Computed values

We ran rev-vdW-DF2 on Sc(Me-amd)Cp2 adsorbed on Al/Sc-terminated Al3Sc(111) precovered with 2.0 Me-amd per nm² (2.03 nm² cell, Me-amd: N,N'-dimethylacetamidinate) (remark: this method missed its lab check on clean surfaces; it binds differently on the clean surface) and found that its ΔE_ads relative to the clean surface (positive = weaker adsorption) is 0.42 eV.
When the product complex of the gas-phase ligand exchange SiH(N(CH3)2)3 + Zn(C2H5)2 → Si(CH2CH3)(N(CH3)2)3 + ZnH(C2H5) (S = 0) is calculated with ωB97X-D3(BJ), the r_Zn–H (bond formed during the reaction) is 1.59 Å and the zinc-hydrogen bond order from Mayer analysis for the bond that the reaction forms is 0.99.